HSE predicts that a (100)-oriented AlPd2 surface (Pnma, orthorhombic) (5.4 Å thick film) has a calculated E_gap of 0.00 eV.

LDA predicts that a neutral missing As atom (8-fold site) in As3Ca2La4N2 (I4/mmm, tetragonal) (33-atom cell, μi = μi(pure element)) (remark: doubtful: it includes the strain energy of another functional's geometry) has an energy of formation of 3.97 eV.

BEEF-vdW gives a (100)-oriented Cl5Fr2MoO surface (I4mm, tetragonal) (14.5 Å thick film) a calculated E_gap of 0.86 eV.

HSE gives CoRuSi2Ta2 (R-3m, rhombohedral) a mean density of states in a window of roughly ±0.4 eV centred on EF of 0.563 states/eV per atom.

r²SCAN gives Ba2O (P4/nmm, tetragonal) a mean density of states in a window of roughly ±0.2 eV centred on EF of 0.586 states/eV per atom.

HSE12s predicts that Ca2CoGe4Ru3 (P-4m2, tetragonal) has a mean density of states in a window of roughly ±0.4 eV centred on EF of 0.336 states/eV per atom.

GGA-PBEsol predicts that a (0001)-oriented Au4Zn surface (R-3m, rhombohedral) (11.4 Å thick film) has a mean density of states in a window of roughly ±0.2 eV centred on EF of 0.279 states/eV per atom.

r2SCAN+D3(BJ)-ATM gives a (101)-oriented AgLaOSe surface (P4/nmm, tetragonal) (11.2 Å thick film) a surface energy σ of 0.95 J/m^2.

GGA-PBEsol gives a neutral Mg-on-Ni antisite in MgScNi4 (F-43m) (24-atom cell) a mean density of states in a window of roughly ±0.4 eV centred on EF of 0.751 states/eV per atom.

SevenNet-0+D3(BJ) (machine-learned potential) gives a (10-11)-oriented BaBi2O6 surface (P-31m, trigonal) (7.4 Å thick film) a surface energy σ of 0.75 J/m^2.

r²SCAN predicts that Mg4Se5Zn (R3m, rhombohedral) has a formation enthalpy of -1.34 eV per atom.

LDA predicts that a (11-20)-oriented CrNaSe2 surface (R3m, rhombohedral) (5.6 Å thick film) has a largest on-site spin moment of 3.534 μ_B.